DFT results

Q: What does r2SCAN+U give for SnV6O12 [P-1] (temperature: 300)?
A: The relative weight of four-phonon processes in the scattering of heat-conducting phonons at 300 K (r2SCAN+U Boltzmann transport) is 8.0 %, the r2SCAN+U BTE phonon MFP at 50% thermal conductivity accumulation at 300 K is 27.9 nm and the r2SCAN+U isotope effect P = κ_pure/κ_nat − 1 on the lattice thermal conductivity at 300 K is 0.17 %.

Task: estimate the r2SCAN+U result for NiSO4 [Pnma] (temperature: 300).
Answer: relative weight of four-phonon processes in the scattering of heat-conducting phonons at 300 K (r2SCAN+U Boltzmann transport) 12.5 % and r2SCAN+U BTE phonon MFP at 50% thermal conductivity accumulation at 300 K 15.5 nm

Q: What does r2SCAN+U+rVV10 give for Co4Ta2O9 [P-3c1]?
A: The relative weight of four-phonon processes in the scattering of heat-conducting phonons at 300 K (r2SCAN+U Boltzmann transport) is 6.2 %, the r2SCAN+U BTE phonon MFP at 50% thermal conductivity accumulation at 300 K is 55.2 nm and the vdW-corrected r²SCAN+U gain in phonon thermal conductivity at 300 K with all elements monoisotopic is 0.41 %.

Q: What does r2SCAN+U give for La1 Mo1 O3 [Pnma] (temperature: 300)?
A: The relative weight of four-phonon processes in the scattering of heat-conducting phonons at 300 K (r2SCAN+U Boltzmann transport) is 7.7 % and the r2SCAN+U BTE phonon MFP at 50% thermal conductivity accumulation at 300 K is 43.9 nm.

Task: estimate the r2SCAN+U result for Mn1 O6 Te1 Zn1 [P42nm] (temperature: 300).
Answer: relative weight of four-phonon processes in the scattering of heat-conducting phonons at 300 K (r2SCAN+U Boltzmann transport) 5.6 % and r2SCAN+U BTE phonon MFP at 50% thermal conductivity accumulation at 300 K 72.3 nm

Task: estimate the r2SCAN+U result for Mg1 O3 V1 [P-1] (temperature: 300, grain: 50).
Answer: relative weight of four-phonon processes in the scattering of heat-conducting phonons at 300 K (r2SCAN+U Boltzmann transport) 4.4 %, r2SCAN+U BTE phonon MFP at 50% thermal conductivity accumulation at 300 K 38.4 nm and κL/κL,bulk for 50 nm grains at 300 K (r2SCAN+U) 55.7 %

Task: estimate the r2SCAN+U result for As1 Ni1 O3 [P-31m] (temperature: 300, grain: 50).
Answer: relative weight of four-phonon processes in the scattering of heat-conducting phonons at 300 K (r2SCAN+U Boltzmann transport) 3.3 %, r2SCAN+U BTE phonon MFP at 50% thermal conductivity accumulation at 300 K 88.2 nm and κL/κL,bulk for 50 nm grains at 300 K (r2SCAN+U) 40.1 %

Q: What does r2SCAN+U+rVV10 give for Mn1 O4 V1 [Imma]?
A: The relative weight of four-phonon processes in the scattering of heat-conducting phonons at 300 K (r2SCAN+U Boltzmann transport) is 7.5 %, the r2SCAN+U BTE phonon MFP at 50% thermal conductivity accumulation at 300 K is 29.7 nm and the phonon thermal conductivity for a crystallite size of 50 nm normalised to bulk (vdW-corrected r2SCAN+U, T = 300 K) is 58.3 %.

Q: What does r2SCAN+U give for Ni4TiGeO8 [Immm] (temperature: 300)?
A: The relative weight of four-phonon processes in the scattering of heat-conducting phonons at 300 K (r2SCAN+U Boltzmann transport) is 9.4 % and the r2SCAN+U BTE phonon MFP at 50% thermal conductivity accumulation at 300 K is 30.5 nm.

Task: estimate the r2SCAN+U result for Mn2 O5 V1 [Pnma] (temperature: 300, grain: 50).
Answer: relative weight of four-phonon processes in the scattering of heat-conducting phonons at 300 K (r2SCAN+U Boltzmann transport) 9.8 %, r2SCAN+U BTE phonon MFP at 50% thermal conductivity accumulation at 300 K 17.2 nm and κL/κL,bulk for 50 nm grains at 300 K (r2SCAN+U) 76.5 %

Task: estimate the r2SCAN+U+rVV10 result for ilmenite-type TiSnO3 [R-3].
Answer: relative weight of four-phonon processes in the scattering of heat-conducting phonons at 300 K (r2SCAN+U Boltzmann transport) 5.0 %, r2SCAN+U BTE phonon MFP at 50% thermal conductivity accumulation at 300 K 146.6 nm and average lattice thermal conductivity of the isotopically pure crystal at 300 K (BTE, r2SCAN+U) 12.00 W m⁻¹ K⁻¹

Q: What does r2SCAN+U give for Li1 Ni1 O4 V1 [P4122] (temperature: 300)?
A: The relative weight of four-phonon processes in the scattering of heat-conducting phonons at 300 K (r2SCAN+U Boltzmann transport) is 4.0 % and the r2SCAN+U BTE phonon MFP at 50% thermal conductivity accumulation at 300 K is 32.4 nm.

Q: What does r2SCAN+U give for delafossite CuRhO2?
A: The relative weight of four-phonon processes in the scattering of heat-conducting phonons at 300 K (r2SCAN+U Boltzmann transport) is 21.8 %.

Q: What does r2SCAN+U give for geikielite (MgTiO3)?
A: The relative weight of four-phonon processes in the scattering of heat-conducting phonons at 300 K (r2SCAN+U Boltzmann transport) is 4.4 %.

Task: estimate the r2SCAN+U+rVV10 result for B2 O4 V1 [C2/c].
Answer: relative weight of four-phonon processes in the scattering of heat-conducting phonons at 300 K (r2SCAN+U Boltzmann transport) 2.0 %, r2SCAN+U BTE phonon MFP at 50% thermal conductivity accumulation at 300 K 88.2 nm and phonon thermal conductivity for a crystallite size of 50 nm normalised to bulk (vdW-corrected r2SCAN+U, T = 300 K) 39.7 %

Task: estimate the r2SCAN+U result for Cu1 Hg1 Mn2 O6 [C2/m] (temperature: 300).
Answer: relative weight of four-phonon processes in the scattering of heat-conducting phonons at 300 K (r2SCAN+U Boltzmann transport) 8.0 % and r2SCAN+U BTE phonon MFP at 50% thermal conductivity accumulation at 300 K 70.3 nm